Computed values

## rock-salt SnSe, Zn incorporated on the Sn sublattice (ZnSn), substituted fraction x = 1/16
AM05 results
substitutional energy: 0.32 eV

## Cu3Au-type Pd3Sn, Pb incorporated on the Sn sublattice (PbSn), substituted fraction x = 1/8
PET-OMat-S (machine-learned potential) results
substitutional energy: 0.93 eV

## CsAg3F6 in P1, No. 1, Hg incorporated on the Ag sublattice (HgAg) (site 1 of 3), substituted fraction x = 1/9
vdW-DF-cx results
remark: doubtful: it includes the strain energy of another functional's geometry
substitutional energy: -0.81 eV

## Tl3SCl in C2/m, Pb substituting for Tl (next to 3 S), 1 in 18
rVV10 results
substitutional energy: 0.20 eV

## ZrTa2NbN4 in P4mm, No. 99, Sn incorporated on the Zr sublattice (SnZr), substituted fraction x = 1/4
DFT-PBEsol results
substitutional energy: 6.53 eV

## AuCuSn2 in P1, Ga substituting for Sn (site 3 of 6), 1 in 12
DFT-r2SCAN results
substitutional energy: -0.13 eV

## InGa4As2Sb3 in R3m, No. 160, Se incorporated on the Sb sublattice (SeSb) (site 3 of 3), substituted fraction x = 1/9
PET-MAD-S 1.6 (machine-learned potential) results
substitutional energy: -0.30 eV

## Au6Zn8Sn in R-3, No. 148, Co incorporated on the Zn sublattice (CoZn) (6-fold site), substituted fraction x = 1/16
DFT-r2SCAN results
remark: doubtful: it includes the strain energy of another functional's geometry
substitutional energy: 1.74 eV